Computed values

At the HISS level, a (001)-oriented film of HfVO4 (~10 Å thick ({110} of the parent tetragonal lattice), outermost O replaced by S) (remark: doubtful: the k-mesh, or the interpolation on it, may be too coarse) shows a net magnetic moment of 0.21 μB/atom.
According to HISS, the (100) surface of Cr2MnZnF8 in C2/m (3.4 Å film) (remark: not the ground state) has a net magnetic moment of 0.92 μB/atom.
According to r2SCAN, FeCoNi3 in #160 has a net magnetic moment of 1.36 μB/atom.
At the PBEsol level, the (100) surface of CoNi3Al3 in #44 (d_slab = 4.0 Å) shows a net magnetic moment of 0.22 μB/atom.
At the r2SCAN level, a (0001) film of NbNi3 (about 13 Å thick, with V for the outermost Nb) shows a net magnetic moment of 0.12 μB/atom.
At the HSE06 level, Ag2Fe2Rh8Al3Ga in #139 shows a net magnetic moment of 0.64 μB/atom.
According to HSE06, CaFeSn3 in #107 has a net magnetic moment of 0.40 μB/atom.
At the PBEsol level, the (110) surface of Rb2Co2NiS4 in #69 (d_slab = 4.9 Å) shows a net magnetic moment of 0.44 μB/atom.
According to r2SCAN, the (110) surface of full-Heusler TiCo2Si (d_slab = 8.0 Å) has a net magnetic moment of 0.32 μB/atom.
At the PBEsol level, the (10-10) surface of UPtIn in #189 (d_slab = 18.9 Å) shows a net magnetic moment of 0.76 μB/atom.
At the r2SCAN level, VNbO4 in Pbcn shows a net magnetic moment of 0.33 μB/atom.
According to r2SCAN, the (001) surface of Ti4MnSe8 in #216 (d_slab = 10.4 Å) has a net magnetic moment of 0.54 μB/atom.
At the PBEsol+SOC level, the (100) surface of PuOBr in P4/nmm (8.1 Å film) shows a net magnetic moment of 1.56 μB/atom.
According to MS-PBEl, MnFeAs in F-43m (remark: doubtful) has a net magnetic moment of 0.67 μB/atom.
According to HSE06, the (001) surface of Co4PtNi8 in C2/m (10.2 Å film) has a net magnetic moment of 1.23 μB/atom.
According to WC, the (11-20) surface of hcp Ni in P63/mmc (7.3 Å film) has a net magnetic moment of 0.70 μB/atom.